Simulation summary

4H(a)-tantalum diselenide; r2SCAN; θCW: 284 K
iron antimonate (Cmmm, no. 65); r2SCAN; θCW: -214 K
Mn3O4 (I41/amd); r2SCAN; θCW: -397 K; vs experiment: Curie-Weiss temperature = -530 K
cerium cobalt oxide CeCoO3 (Cmcm, no. 63); r²SCAN+U; θCW: 2.8 K; highest magnon speed: 0.94 km s⁻¹; lowest magnon velocity: 0.67 km s⁻¹
Cs2NiIrO6 (P-3m1); r2SCAN; θCW: -74 K
Eu2H3Cl (P-3m1, no. 164); r²SCAN+U; θCW: 18 K
vanadium selenide VSe3 (P2_1/m, no. 11); r2SCAN; θCW: -183 K
intermetallic VNi2Pt (I-4m2, no. 119); r2SCAN (remark: The state that began with all its spins parallel has lost its moments, and lies 7.0 meV per spin above this order in r2SCAN, which is far less than parallel spins do in the model. So its spins don't follow the model, and none of these values can be relied on); θCW: 40 K
RbFe2Cl8 (C2/m); r2SCAN; θCW: 126 K
strontium aluminum iridium oxide Sr2AlIrO6 (Fm-3m, no. 225); r2SCAN (remark: With all its spins parallel, the crystal lies 24 meV per spin above this order in r2SCAN, which is far more than in the model. So its spins don't follow the model, and none of these values can be relied on); θCW: -2.0 K
lanthanum manganese carbide La2MnC4 (Ibam, no. 72); r2SCAN; θCW: -857 K
calcium cobalt copper phosphide Ca3Co2Cu2P4 (P-3m1, no. 164); r2SCAN (remark: The state that began with all its spins parallel has lost its moments, and lies 21 meV per spin above this order in r2SCAN, which is far less than parallel spins do in the model. So its spins don't follow the model, and none of these values can be relied on); θCW: -361 K
La2CoZnC (P4/mmm); r2SCAN; θCW: -299 K
calcium ferrate(IV) (R-3c, no. 167); r2SCAN; θCW: 643 K
intermetallic TaFeRhZn (F-43m, no. 216); r2SCAN (remark: The state that began with all its spins parallel has moments of quite other sizes, and lies 9.1 meV per spin above this order in r2SCAN, which is far less than in the model. So its spins don't follow the model, and none of these values can be relied on); θCW: -996 K
V2CS (R-3m, no. 166); r2SCAN (remark: The state that began with all its spins parallel has lost its moments, and lies 20 meV per spin above this order in r2SCAN, which is far less than parallel spins do in the model. So its spins don't follow the model, and none of these values can be relied on); θCW: -120 K; highest magnon speed: 76 km s⁻¹